DFT results

Compound, Space group, System, Functional, Remark, Result
alpha-quartz SiO2, "P3_221, trigonal", "C substitutional on Si paired with a vacant O site, minimum-energy configuration at every charge state", r²SCAN, depends on the cell's size; not checked against measurements, "lowest principal value of the elastic dipole tensor for q = -2, E_F = E_VBM (positive = expansive) -14.4 eV; elastic dipole P_mid (intermediate eigenvalue, positive for outward expansion of the crystal), charge -2, E_F = VBM -2.0 eV; P_1 in the -2 charge state for E_F = E_v (elastic dipole principal values ordered P_1 ≥ P_2 ≥ P_3, positive for dilatation of the crystal) 11.8 eV"
AlCl3 on the fully Si–F terminated Si(111) surface, -, "molecular adsorption, coverage 0.87 nm⁻²", r²SCAN+rVV10, an idealized termination, surface deformation energy 0.09 eV; adsorbate distortion energy 0.13 eV; interaction energy of the deformed adsorbate and surface -0.81 eV; nonlocal dispersion contribution to the adsorption energy -0.27 eV; change in zero-point energy upon adsorption 0.02 eV; harmonic wavenumber of the highest-frequency adsorbate mode 590 1/cm
Ti at the (11-23)[1-100] symmetric tilt grain boundary in hcp Ru, -, "substituting for Ru, 3.63 solute atoms per nm²", PBEsol + Landauer transport, the same calculation in r2SCAN missed its lab check on pure metals' clean boundaries; may not be converged, segregation-induced change in GB specific resistance 0.003 fΩ m²; Sharvin-corrected specific resistance 0.650 fΩ m²; mean electron reflection probability 52.9 %; ballistic Landauer conductance per unit area 0.8142 ×10¹⁵ S/m²
amorphous form of InGaZnO4, -, "O atom (bonded to 2 In and 1 Ga; 3.33 Å from the defect) at interstitial H (charge -1; as H on metal; nearest metals Zn at 1.6 Å, Zn at 1.7 Å, In at 3.2 Å, In at 3.2 Å and Ga at 3.3 Å)", r²SCAN, "not checked against measurements; a learned potential made the glass; usually not the lowest form at this charge; without the cell's charged background, about 0.2 eV higher per unit of positive charge; with the core hole its sign may differ", "initial-state O 1s core-level binding energy shift relative to the O average in the defect-free film -0.14 eV; ΔE_B(O 1s, initial state) with respect to the same site in the defect-free cell 0.16 eV"
H interstitial in amorphous In-Ga-O (In:Ga = 1:2), -, "q = -1, hydroxyl, r(O–Ga) = 1.93 Å, r(O–In) = 2.28 Å, r(H···O) = 1.67 Å for the next-nearest O", r²SCAN, a learned potential made the glass; this method's wavenumbers just missed their lab check, "ω(O-H), harmonic stretch 2991 1/cm; r(O–H) 1.003 Å; Bader net charge on hydrogen 0.62 e"
"substrate-free HfO2 film 6 cation layers thick, cut parallel to the (-111) plane of the monoclinic P21/c crystal", -, "1 substitutional Mg (surface-layer Hf site) and 1 V_O per 44 Å² supercell, clean slab", r²SCAN+rVV10, not checked against measurements, ECN_av(Mg) 3.9; average Mg bond length 2.041 Å; mean Mg Bader charge 1.71 e; shortest Mg–vacancy distance d(Mg–V_O) 2.33 Å; average change in the vectors between bonded atoms far from any dopant 0.01 Å
amorphous HfO2 surface bearing 6.7 OH groups per nm², -, "reaction O-[C3H7Cl2Si]* + Hf(NMe2)4 → O-Hf(NMe2)3* + [C3H7Cl2Si]NMe2* (Hf(NMe2)4 = tetrakis(dimethylamido)hafnium) at a full inhibitor layer of trichloro(propyl)silane (bound by Si(nPr)Cl3 + H* → SiC3H7Cl2* + HCl; 2.5 per nm²), 1.19 nm² slab cell, gas phase at 10 Pa", transition-state theory on optB88-vdW//r²SCAN+rVV10, not checked against measurements; one patch of a glass that a learned potential made; with estimated vibrations, log10(k/s⁻¹) from the adsorbed state at 250 °C -16.8
reaction CHCCHCHCHO* + O* → CHCCHCHCO* + OH* on the Mo(110) surface, -, -, RPBE//rev-vdW-DF2, -, energy barrier measured from the isolated adsorbed reactants 1.45 eV
"substrate-free Hf0.5Zr0.5O2 film 6 cation layers thick, cut parallel to the (001) plane of the monoclinic P21/c crystal", -, "alternating planes of hafnium and zirconium, uptake of 4 H2O per 27 Å² cell on each face", HSE06 on r²SCAN+rVV10 geometries, not checked against measurements; some molecules are loosely bound and turn easily; sensitive to the arrangement of H, "magnitude of the vacuum-level offset between the two faces 1.46 eV; Δ(E_vac − E_VBM) relative to the bare film (bulk VBM, mean of the two faces) -1.61 eV"
Ir, "Fm-3m, cubic", "self-supporting film (orientation (111), thickness 0.67 nm), slab of 3 atomic layers, ordered O adlayer (7.8 atoms/nm²) on the top surface", PBEsol on rescaled r²SCAN geometries, this method missed its lab check on elements' work functions, average work function of the top and bottom surfaces 5.84 eV
S→Al substitution (S in place of Al) at the Σ3 (111)[1-10] symmetric tilt GB in CsCl-structure NiAl, -, "lowest-energy site, one solute atom per 0.57 nm²", r²SCAN, -, distance between the sulfur solute and its closest nickel neighbor 2.20 Å; distance between the sulfur solute and its closest aluminum neighbor 2.90 Å; net Bader charge of the S solute -0.76 e; site volume of the S solute from Voronoi tessellation 11.9 Å3
amorphous oxide of Ga and Zn in the atomic ratio 1:2, -, "Ga atom (bonded to 4 O; 3.87 Å from the defect) at an O vacancy (charge +2; the missing O was bonded to 2 Ga and 2 Zn; nearest metals Ga at 2.1 Å, Zn at 2.4 Å, Zn at 2.8 Å, Ga at 3.0 Å and Zn at 3.4 Å)", HSE06 on r²SCAN geometries, such values missed their lab check; a learned potential made the glass; includes a lasting rearrangement of the glass, ⁷¹Ga NMR quadrupolar coupling parameter C_Q -17.1 MHz
MeCp adsorbed on Al/Sc-terminated Al3Sc(111), -, -, rev-vdW-DF2, -, net QTAIM charge on the adsorbate -0.62 e; work function change upon adsorption at one adsorbate per 1.16 nm² -0.45 eV; highest adsorbate normal-mode frequency (harmonic approximation) 3117 1/cm
a free-standing (100) film of 3 cation layers cut from body-centred tetragonal (P42/mnm) ZnO, -, "indexed on a 5.5 × 5.5 × 3.3 Å cell, bare", HSE06 on r²SCAN+rVV10 geometries, not checked against measurements; the k-mesh can miss a band edge, "mean electron affinity χ of the two faces, referenced to the bulk conduction band minimum 4.27 eV"
gas-phase dissociative electron attachment e⁻ + Si(vinyl)F → Si(vinyl)⁻ + F, -, -, r²SCAN-D4//ωB97X-D3(BJ), not checked against measurements, thermodynamic threshold (T = 0 K) 4.83 eV
θ-TaN, "P-6m2, hexagonal", r2SCAN-optimized geometry, LAK + Boltzmann transport with a constant mean free path, "the same calculation in r2SCAN missed its lab check; its Fermi surface is small, so slight doping could change this greatly", "low-field ordinary Hall constant at 295 K for a field applied along the a direction (positive if hole-like) 99.7 ×10⁻¹⁰ m³/C; initial slope dρ_H/dB of the ordinary Hall resistivity at 295 K for B ∥ c (negative if electron-like) 129 ×10⁻¹⁰ m³/C; ordinary R_H at 295 K (low-field limit, directional average, negative if electron-like) 110 ×10⁻¹⁰ m³/C"
amorphous TiN with one Ti atom replaced by Zn, -, averaged over sites, RPBE on r²SCAN geometries, not checked against measurements; a learned potential made the glass; some hops end in hardly any well; only 2 sites gave a value; sites were chosen for an easy hop of the host's atom, migration barrier into a neighboring Ti vacancy 0.16 eV; relative activation energy for vacancy hopping vs Ti (barrier difference less binding) -1.19 eV
vapor-phase ligand metathesis of SiF4 with SiH2Cl2 giving SiClF3 and SiH2ClF, -, -, ωB97X-D3(BJ), -, Si–Cl internuclear separation for the new bond in the first-listed product 2.00 Å; Mayer bond order (MBO) of the newly formed Si–Cl bond in the first product 1.28; Si Hirshfeld charge (first product) 0.59 e; r_Si–F (new bond in product 2) 1.59 Å; Mayer bond order (MBO) of the newly formed Si–F bond in the second product 1.11; Hirshfeld charge on Si in the second product 0.44 e
aqueous-phase [Ru(P2O7)(H2O)4]−, -, "octahedral, doublet, ligand bound by 2 phosphoryl O; ligand, in any protonation state: pyrophosphate", B3LYP-D4/C-PCM with no outer waters, -, shortest bond length from Ru to the ligand's phosphoryl O 1.984 Å; longest bond length from Ru to the ligand's phosphoryl O 2.006 Å; shortest ruthenium–water bond length 2.092 Å; longest Ru–O(H2O) bond 2.106 Å
amorphous 2:1:1 indium-gallium-zinc oxide, -, "O atom (neighbours In at 2.17 Å (which has 6 O), In at 2.18 Å (5 O), In at 2.19 Å (5 O), In at 2.24 Å (6 O)), defect-free quenched configuration #3, spectral broadening 1 eV, measured ZnO peak used as the energy calibration standard", r²SCAN with a full core hole, such values missed their lab check; a learned potential made the glass, "O K-edge absorption onset at a cross section of 0.25 Mb 531.61 eV; E_centroid (O K-edge XAS, 528–548 eV) 538.26 eV; O K-edge XAS peak position (1st of 5 peaks) 533.3 eV; hν at the 2nd of 5 O K-edge absorption maxima 535.2 eV; O K-edge absorption peak energy (3rd of 5 peaks) 538.2 eV; energy of the 4th of 5 peaks in the oxygen K-edge X-ray absorption spectrum 543.3 eV"
bare W(110) surface, -, "reaction Mo(cht)(CO)3 → Mo(cht)(CO)2* + CO* (Mo(cht)(CO)3 = tricarbonyl(cycloheptatriene)molybdenum) at a full inhibitor layer of trimethoxy(propyl)silane (bound by Si(nPr)(OMe)3 → SiC5H13O2* + CH2O* + ½ H2; 2.0 per nm²), 1.48 nm² surface unit cell", optB88-vdW//r²SCAN+rVV10, "not checked against measurements; the inhibitors move aside, over an unknown barrier", "reaction energy to the adsorbed products, relative to the separated reactants -0.84 eV"
heavily Ta-doped ZnO (P6₃mc) at a doping level of 8.8×10²⁰ cm⁻³ (2.08% of Zn replaced), -, "periodic impurity array (q = 0), undoped r2SCAN latt. params., site sym. 3m, w/o SOC", TASK on r²SCAN geometries, not checked against measurements, Fermi level position above the CBM 0.570 eV
C/Co(0001) (single adatom), -, -, RPBE, the same calculation in r2SCAN+rVV10 missed its lab check on barriers; a lower route may have been missed, hopping diffusion barrier E_hop along the lowest-barrier direction 0.279 eV
V_O containing one H in amorphous In_4Ga_2Zn_3O_x, -, averaged over sites, HSE06 + transition-state theory with r²SCAN prefactors, a learned potential made the glass; not checked against measurements; in r2SCAN it would probably ionise first at some sites, "base-10 logarithm of the transition-state-theory rate (per second) of the lowest-barrier H hop between metal neighbors, q = +1, 100 °C -10.7; base-10 logarithm of the transition-state-theory rate (per second) of the lowest-barrier H hop between metal neighbors, q = +1, 250 °C -3.9; base-10 logarithm of the transition-state-theory rate (per second) of the lowest-barrier H hop between metal neighbors, q = +1, 400 °C -0.1"